Calculated properties

Q: What does DFT (r2SCAN) give for ThCr2Si2-type Co₂SmSi₂?
A: The imaginary part of the interband dielectric function at 3 eV is 11 and the imaginary part of the interband dielectric function at 5 eV is 7.2.

Task: estimate the DFT (r2SCAN) result for GaZnRu₂Sc₄ (space group R-3m).
Answer: imaginary part of the interband dielectric function at 0.5 eV 36, imaginary part of the interband dielectric function at 0.75 eV 55, imaginary part of the interband dielectric function at 1 eV 27, imaginary part of the interband dielectric function at 1.25 eV 18, imaginary part of the interband dielectric function at 1.5 eV 13 and imaginary part of the interband dielectric function at 2 eV 13

Q: What does DFT (r2SCAN) give for IrRhLa₂B₂N₂ (space group P-4m2)?
A: The imaginary part of the interband dielectric function at 0.5 eV is 6.0, the imaginary part of the interband dielectric function at 0.75 eV is 5.2, the imaginary part of the interband dielectric function at 1 eV is 3.8, the imaginary part of the interband dielectric function at 1.25 eV is 6.0, the imaginary part of the interband dielectric function at 1.5 eV is 7.7 and the imaginary part of the interband dielectric function at 2 eV is 13.

Q: What does DFT (r2SCAN) give for Ru₅MoNb₆ (space group Immm)?
A: The imaginary part of the interband dielectric function at 0.5 eV is 115, the imaginary part of the interband dielectric function at 0.75 eV is 65, the imaginary part of the interband dielectric function at 1 eV is 40, the imaginary part of the interband dielectric function at 1.25 eV is 31, the imaginary part of the interband dielectric function at 1.5 eV is 29 and the imaginary part of the interband dielectric function at 2 eV is 34.